layered perovskite Sr2TiO4 (Ruddlesden-Popper type) with Zr occupying 2 of the Ti sites in every 4 formula units, lowest arrangement found, stress-free, space group P21/c, the ideal Ruddlesden-Popper cell's axes a ≤ b by PBEsol (remark: not checked against measurements) → lattice parameter along the a axis 4.004 Å, b-axis lattice constant 4.004 Å, c-axis length 12.483 Å, V/f.u. 100.05 Å3, mean octahedron–anion–octahedron bond angle 173.3 degrees
B2 ScAg [Pm-3m] by r²SCAN → unit-cell edge length a 3.4156 Å [measured: a = 3.412 Å (CsCl type, 298 K)]
8-formula-unit anatase TiO2 cell containing 2 Al_Ti and 2 F_O, most stable arrangement identified, P2221 cell fully relaxed at 0 GPa, ideal anatase axis convention with a ≤ b by LDA (remark: not checked against measurements) → lattice parameter along the a axis 3.705 Å, b-axis lattice constant 3.705 Å, c-axis length 9.472 Å, V/f.u. 32.51 Å3, maximum deviation of the cell angles from 90° 0.1 degrees
layered hexagonal (held flat) GaN with Sc on 50% of the cation sites, with the dopants filling adjacent basal planes in turn, stress-free, Ga24Sc24N48 cell by PBEsol → cell parameter a 3.575 Å, unit-cell parameter c 4.353 Å